First-principles data

DFT-r2SCAN run on Li₂SbF₅ (space group Cm, #8) finished: formation energy = -2.8 eV/atom
DFT-r2SCAN run on La₃Pd₃Cu₂ (space group Cmcm, #63) finished: formation energy = -0.6 eV/atom
DFT-r2SCAN run on Cu₃Pb (space group P6₃/mmc, #194) finished: formation energy = 0.2 eV/atom
DFT-r2SCAN run on Tl₂CdTe₂ (space group P2₁/c, #14) finished: formation energy = -0.4 eV/atom
DFT-r2SCAN run on Ba₅Mg₄Au₄ (space group I4/m, #87) finished: formation energy = -0.5 eV/atom
r2SCAN+rVV10 run on BaY2ZnO5 (space group Pnma) finished: formation energy = -3.2 eV/atom
DFT-r2SCAN run on W₂Mo (space group Fmmm, #69) finished: formation energy = 0.0 eV/atom
r2SCAN+U+rVV10 run on CdMnI₄ (space group C2/m, #12) finished: formation energy = -0.8 eV/atom
DFT-r2SCAN run on Ga24WB7N32 (space group P1) finished: formation energy = -0.5 eV/atom
r2SCAN+rVV10 run on Sc5Hf3N8 (space group R-3m) finished: formation energy = -2.2 eV/atom
DFT-r2SCAN run on LiGdZn2Ge2 (space group P63/mmc) finished: formation energy = -0.5 eV/atom
r2SCAN+D4 run on Sc₂TeI₂ (space group R-3m, #166) finished: formation energy = -1.3 eV/atom
DFT-r2SCAN run on TiSn5O12 (space group Cmmm) finished: formation energy = -2.1 eV/atom
DFT-HSE06 run on Y16C7OS8 (space group P-1), no spin finished: formation energy = -1.6 eV/atom
HSEsol run on Al₃₂Si₁₆Te₁₅S (space group P-4, #81) finished: formation energy = -0.2 eV/atom
DFT-r2SCAN run on CdAlBiTe (space group Pmm2) finished: formation energy = -0.2 eV/atom